r²SCAN gives SnSeO₅ [#15] (at p = 6 GPa) a maximum distance from Sn to its first-shell neighbors of 2.123 Å and a volume change of -8.493 %.
PBEsol predicts that UCo₂Ni₂Sn [#44] ((100) plane strained biaxially by +3.6%) has a maximum distance from Sn to its first-shell neighbors of 3.040 Å and an out-of-plane strain ε⊥ for the (100) orientation of -3.433 %.
r²SCAN predicts that SrSn₃Ti₄O₁₂ [#38] (at p = 12 GPa) has a maximum distance from Sn to its first-shell neighbors of 2.425 Å and a volume change of -13.07 %.
r²SCAN predicts that Sn3GeTe4 [P2/c] (-3% uniaxial strain along [001]) has a maximum distance from Sn to its first-shell neighbors of 3.383 Å and a mean lateral strain ε_lat of 0.822 %.
r2SCAN+rVV10 predicts that CdSnO₂ [#31] ([010] axis strained uniaxially by -0.75%) has a maximum distance from Sn to its first-shell neighbors of 2.166 Å and a mean lateral strain ε_lat of 0.110 %.
PBEsol predicts that NiAgSn₂ [#11] ([010] axis strained uniaxially by -4.5%) has a maximum distance from Sn to its first-shell neighbors of 3.459 Å and a mean lateral strain ε_lat of 2.511 %.
r2SCAN+rVV10 gives SnGeSe2 [Pmn21] (+1% uniaxial strain along [100]) a maximum distance from Sn to its first-shell neighbors of 2.759 Å and a mean lateral strain ε_lat of -0.410 %.
r²SCAN predicts that Ba2RhPdSn4 [Amm2] has a maximum distance from Sn to its first-shell neighbors of 3.165 Å.